First-principles data

Calculations on MgPtTeO6 (space group P-31c, No. 163) with r²SCAN yield a shear modulus of 74.4 GPa, a modulus of elasticity in tension of 188 GPa, a Poisson's ratio (μ) of 0.27, a crystallographic density Dx of 7.21 g/cm^3, a modulus of hydrostatic compression of 122 GPa and a universal anisotropy factor AU of 0.79.

Calculations on MgHf2S4 (space group C2/m) with r²SCAN yield a shear modulus of 44.5 GPa, a modulus of elasticity in tension of 112 GPa, a Poisson's ratio (μ) of 0.26, a crystallographic density Dx of 6.14 g/cm^3, a modulus of hydrostatic compression of 76.2 GPa and a universal anisotropy factor AU of 0.41.

With r²SCAN+rVV10, we obtain for BaRhBi3 (space group I4mm, No. 107) a shear modulus of 15.2 GPa, a modulus of elasticity in tension of 42.1 GPa, a Poisson's ratio (μ) of 0.39, a crystallographic density Dx of 9.72 g/cm^3, a modulus of hydrostatic compression of 61.9 GPa and a universal anisotropy factor AU of 0.63.

With r²SCAN, we obtain for GdY3(PO4)4 (space group Cm, No. 8) a shear modulus of 63.0 GPa, a modulus of elasticity in tension of 166 GPa, a Poisson's ratio (μ) of 0.31, a crystallographic density Dx of 4.60 g/cm^3, a modulus of hydrostatic compression of 143 GPa and a universal anisotropy factor AU of 3.4.